First-principles data

clean (111) surface of iridium, N atom (in C8H24N4Ta; bonded to 2 C and Ta; one of 2 alike) of the adsorbed product of the step Ta(NMe2)5 → Ta(NMe2)4* + NMe2*, adsorbed at an areal density of 0.98/nm² by r2SCAN ΔSCF on r2SCAN+rVV10 geometries (remark: not checked against measurements; the product may have lower forms; a charge-transfer final state, so the main line may lie higher) → core-level N 1s binding-energy shift (relative to N bonded to 2 C and Ta in gaseous Ta(NMe2)5, a mean over 5 such atoms, after adding the adsorbate-free surface's work function) 0.57 eV, final-state (screening) part of the N 1s shift (relative to N bonded to 2 C and Ta in gaseous Ta(NMe2)5, a mean over 5 such atoms, after adding the adsorbate-free surface's work function) -1.79 eV
β-Si3N4(0001) with 6.0 NH2 and 6.0 NH per nm², band of the antisymmetric C-H stretch of CH3 bonded to N (mixed with the antisymmetric C-H stretch of CH3 bonded to C; the higher in wavenumber of 2 such; 2 modes per cell) at the reacting site after the step N-H* + Mo(NtBu)2(NMe2)2 → N-Mo(NtBu)2(NMe2)* + HNMe2, 1.5 nm² cell by GGA-PBEsol (remark: not checked against measurements; the product may have lower forms; rough, from few k-points) → infrared intensity per cell, sum of the two in-plane polarizations 25 km/mol
amorphous multicomponent oxide with In, Ga and Zn cations in a mole ratio of 2:1:3, H atom (of a hydroxyl; nearest O at 0.996 and 1.63 Å; its O has Ga at 1.87 Å (which has 4 O), In at 2.17 Å (5 O)) at an O vacancy holding two H (charge +2; as one H on metal and a hydroxyl; the missing O was bonded to 1 Ga and 3 Zn; nearest metals Zn at 1.9 Å, Zn at 2.0 Å, Zn at 2.3 Å, Ga at 3.1 Å and Zn at 3.4 Å) by r²SCAN (remark: such values missed their lab check, which had only other elements; a learned potential made the glass) → NQCC C_Q for ²H 0.200 MHz, electric field gradient asymmetry parameter 0.08
a 6-atom Zn cluster on Ru(0001), with a quarter layer of O in hcp hollows (2×2), unreacted with the surface by GGA-PBEsol (remark: the same calculation in r2SCAN+rVV10 missed its lab check; a larger cell may hold a lower, longer shape; rests on an intact structure that is metastable against reacting with the surface) → ΔE(upright or heaped − flat-lying) 0.55 eV
rutile TiO2, Ta_Ti, q = 0, S = 1/2, approximately C_2v symmetry by PBEsol on HSE06 geometries (remark: the defect's images may have set the spin's place) → total spin population on the O atoms 0.03 electrons, total spin population on the Ta atoms 0.00 electrons, total spin population on the Ti atoms 0.97 electrons
α-Al2O3 in R-3c, C_Al–Ga_Al, energetically preferred configuration in each charge state by DD-r2SCAN (remark: the supercell may bias an open shell's anisotropy; not checked against measurements) → algebraically smallest eigenvalue of P_ij, the elastic dipole tensor, in the +3 charge state with E_F at the valence-band edge (positive if the crystal expands) 2.1 eV, intermediate principal double-force moment of the defect (elastic dipole, positive = expansive), charge +3, Fermi level at the top of the valence band 3.3 eV, largest principal value of the elastic dipole tensor in charge state +3 with the Fermi level at the VBM (positive for lattice expansion) 36.5 eV
N migration toward the interior of NiAl at its Al/Ni-terminated (110) facet, N overlayer of areal density 5.7 nm⁻² (4 atoms per cell), most weakly held atom penetrating from its optimal site no more than 2.15 Å beneath the surface to its optimal site 2.15 to 4.3 Å beneath it, remainder left adsorbed by rev-vdW-DF2 (remark: not checked against measurements) → E_a (overall, without ZPE) 0.07 eV, ΔZPE‡ -0.02 eV, ν_0(300 °C) 7e+12 s⁻¹
La-doped HfO2/SiO2 dielectric stack on the (001) surface of silicon, O vacancy with added H (charge +3; 2.2 Å into the amorphous HfO2 from the SiO2/HfO2 interface nearest the channel's upper face; nearest its centre are H at 0.0 Å, O at 1.0 Å and O at 1.6 Å) in a stack by PBEsol on HSE06 geometries (remark: atoms' shifts narrowly missed their lab check; one small model of the interface; includes a wider rearrangement of the stack; atoms move off their sites; the passivant doesn't stay bonded at the defect) → initial-state O 1s BE with the defect minus that without it, for one atom 2.6 Å from the defect center 0.54 eV, initial-state Hf 4f BE with the defect minus that without it, for one atom 2.7 Å from the defect center 0.56 eV, initial-state La 3d BE with the defect minus that without it, for one atom 2.8 Å from the defect center 1.07 eV, initial-state O 1s BE with the defect minus that without it, for one atom 2.8 Å from the defect center 0.57 eV, initial-state O 1s BE with the defect minus that without it, for one atom 2.9 Å from the defect center 0.51 eV, initial-state O 1s BE with the defect minus that without it, for one atom 3.1 Å from the defect center 0.26 eV
4H-SiC, Ga_Si–Mg_Si, 4H, q = -1, Cs symmetry by RPBE at r2SCAN's lattice (remark: the ground state's spin is unsure) → interatomic distance d_Mg–C from the defect Mg, averaged over 4 adjacent C atoms 2.094 Å
Si(111) surface with each outermost Si atom capped by one H atom, Ta atom (bonded to 5 F and H) of intact adsorbed TaF5, adsorbed at an areal density of 0.87/nm² by r2SCAN ΔSCF on r2SCAN+rVV10 geometries (remark: not checked against measurements; less sure for a transition metal in a compound) → Ta 4f7/2 CLS in the initial-state approximation, relative to Ta bonded to 5 F in an isolated TaF5 molecule -0.71 eV
monoclinic ZrO2, Ir_Zr, N↑ − N↓ equivalent to 3 μB at q = +2 and 2 μB at q = +1 by DD-r2SCAN (remark: the spin is unsure; the carrier changes its orbital on the way; the host also self-traps holes; such barriers missed their lab check, and real ones can be far lower) → height of the crossing point above the initial-state minimum in the configuration coordinate diagram, hole capture at q = +1 0.12 eV, Marcus barrier for valence-band hole capture by the +1 charge state 0.09 eV
α-cristobalite SiO2(101) surface with 4.9 single silanol groups per nm², Ga atom (in C2H6GaO3; bonded to O and C, and to 2 O of the surface) of the adsorbed product of the step O-GaMe2* + O3 → O-GaMe(OOOMe)* (earlier: GaMe3 binds at O-H and loses Me as CH4), adsorbed at an areal density of 0.61/nm² by HSE06 ΔSCF on r2SCAN+rVV10 geometries (remark: not checked against measurements; the product may have lower forms) → Ga 2p3/2 BE shift vs. Ga with 3 C neighbors in gaseous Me3Ga 0.44 eV
zinc-blende SiGe in F-43m, vanadium at an interstitial site, an ordered alloy, charge +2, spin 3/2, about Td symmetry, nucleus: Si with 4 Ge at 2.39 to 2.40 Å, 4.62 Å from the atom with the most spin, mean of 12 alike by r2SCAN on HSE06 geometries → Voronoi atomic spin population ρ -0.003 electrons
amorphous indium-zinc oxide (2:1 In:Zn), O atom (neighbours In at 2.04 Å (which has 5 O), In at 2.10 Å (5 O), In at 2.10 Å (5 O); 3.03 Å from the defect) at an O vacancy (charge +2; the missing O was bonded to 4 In and 1 Zn; nearest metals Zn at 2.3 Å, In at 2.4 Å, In at 2.4 Å, In at 2.5 Å and In at 2.8 Å) by r2SCAN with half a core hole (remark: such values missed their lab check; a learned potential made the glass; includes a lasting rearrangement of the glass) → O K-edge absorption onset shift relative to the same atom without the defect -0.57 eV, O K-edge XAS centroid shift vs. the same atom in the defect-free structure 0.01 eV
As vacancy with added NH near the interface of Al2O3 on As-terminated In0.5Ga0.5As(001), interface 1 (Al2O3 on the upper As-terminated In0.5Ga0.5As(001) face), 1.1 Å into the In0.5Ga0.5As by HSE (remark: one site in one model; not checked against measurements) → passivation energy relative to molecular N2 and H2, E_F at In0.5Ga0.5As mid-gap, negative when exothermic -1.41 eV, passivation reaction energy (negative if exothermic) from NH3, releasing H2 (Fermi level at mid-gap of In0.5Ga0.5As) -0.30 eV
step MoO2F2* + Si* → MoO2F* + SiF* on Mo(110) with a preadsorbed Si coverage of 10.7 nm⁻², lateral cell area: 1.12 nm² by harmonic transition-state theory on RPBE//rev-vdW-DF2 (remark: the surface itself rearranges; an adsorbed state may be short-lived; may be too fast, as any rise to the separated fragments isn't counted) → log10 k_fwd (s⁻¹ per site, unit coverages) at 200 °C 6.5, log10 k_fwd (s⁻¹ per site, unit coverages) at 300 °C 7.5, log10 k_fwd (s⁻¹ per site, unit coverages) at 400 °C 8.2
InMe3 adsorbed on Ge(100)-(2×1), with one SH and one H on each dimer, and every SH on the same side of the row, coverage 0.78 per nm², reacted: split into InC2H7S (with SH from the surface, on S) and CH3 (on Ge), 1 In-C bond opened by r2SCAN+rVV10 (remark: not checked against measurements; other products may be lower) → adsorption energy of the reacted state relative to the gas-phase molecule (negative if exothermic) -1.31 eV
a-SiO_x with x = 1.5 (simulation cell: Si44O66), reaction Si-O + HCl → Si-Cl + H-O of one molecule with one Si-O bond, one 1.63 Å bond taken as typical, in a 156° Si–O–Si linkage with 4 O on the attacked Si and 2 Si on the leaving-group O, once the product has formed by r2SCAN+rVV10 (remark: the glass is a bond-switching model) → Si–O distance for the scissile bond (attacked to departing atom) 3.08 Å, Si–Cl_mol distance at the attacked Si 2.07 Å, interatomic distance between the reacting molecule's Cl and the migrating H 2.57 Å, distance of the transferred hydrogen atom from the leaving oxygen atom 0.97 Å
unsupported 6-cation-layer ZrO2 (001) slab cleaved from the monoclinic P21/c phase, (2×1) surface supercell, unpassivated, 1 La_Zr + 1 F_O per 54 Å², dopants in the subsurface (second) cation layer by r2SCAN on r2SCAN+rVV10 geometries (remark: not checked against measurements) → lanthanum dissolution energy (hexagonal La2O3 + HF in, monoclinic ZrO2 + H2O out) -1.098 eV per La, ΔE_vac(doped) − ΔE_vac(undoped) with ΔE_vac taken as dopant-side face minus far face 0.35 eV
amorphous multicomponent oxide with In, Ga and Zn cations in a mole ratio of 4:1:1, O atom (bonded to 3 In and 1 Zn; 3.43 Å from the defect) at an O vacancy holding one H (charge +1; as H on metal; the missing O was bonded to 3 In; nearest metals In at 2.1 Å, In at 2.2 Å, In at 2.2 Å, In at 3.0 Å and In at 3.5 Å) by r²SCAN (remark: such values missed their lab check; a learned potential made the glass) → ¹⁷O C_Q -3.03 MHz, electric field gradient asymmetry parameter 0.81
a-HfO2 with OH coverage of 6.7 nm⁻², surface O atom (bonded to H and Hf, and to Mo of the adsorbate; 0.1 Å below the adsorbate-free surface's top heavy atom; one of 2 alike) beside intact adsorbed Mo(NMe2)4, adsorbed at an areal density of 0.84/nm² by r2SCAN ΔSCF on r2SCAN+rVV10 geometries (remark: its lab check passed, but had no case like this; one small patch, and a learned potential made the glass; a lower magnetic state wasn't used; at best metastable, as a reacted form is lower) → binding energy E_b of the oxygen 1s level with respect to the vacuum level of the surface without adsorbates (calibrated to one measured line) 536.00 eV, O 1s CLS relative to the substrate component 1.65 eV, O 1s XPS shift due to initial-state effects, measured from the substrate's own peak 0.71 eV, O 1s core-level shift from the substrate line (final-state part only) 0.94 eV
CCHCHCHO(ads) → CHCHCHC(ads) + O(ads) on the Pt(111) surface by harmonic transition-state theory on RPBE//rev-vdW-DF2 → log10 of the rate constant of the forward reaction in s⁻¹ at 200 °C -4.1, log10 of the rate constant of the forward reaction in s⁻¹ at 300 °C -1.1, log10 of the rate constant of the forward reaction in s⁻¹ at 400 °C 1.0, lg(k_rev/s⁻¹) at 300 °C, site-normalised, unit coverages 3.4
Si dangling bond with three C back bonds near the interface of SiO2 on 4H-SiC{0001} polar faces, 0.8 Å into the 4H-SiC from interface 1, the Si face, (0001), of 4H-SiC against SiO2, total charge -1, reaction: Si-H → bare Si + H in a nearby bond by r²SCAN (remark: one path at one site in one model; the same calculation in HSE06 missed its lab check) → energy of the final state relative to the neutral passivated site alone and an electron at the conduction edge of 4H-SiC 3.72 eV
amorphous In-Ga-Zn oxide (In:Ga:Zn = 1:4:1), Ga atom (bonded to 5 O at 1.83 to 2.18 Å), defect-free, quenched sample 7 by r2SCAN with semicore states (remark: such values missed their lab check; a learned potential made the glass) → ⁷¹Ga quadrupole coupling constant (C_Q) -34.3 MHz